Computed values

PBE gives CdMgS2 (R3m) (+1% biaxial strain in the (0001) plane) an out-of-plane strain normal to (0001) of -0.792 %.